Calculations on gaseous VO (name: vanadium monoxide) with CCSD(T)//ωB97X-D3(BJ) yield an adiabatic ionisation energy of 7.28 eV.

With CCSD(T)//ωB97X-D3(BJ), we obtain for gaseous BH(NMe2)2 (name: bis(dimethylamino)borane) (remark: not checked against measurements) an adiabatic ionisation energy of 7.73 eV.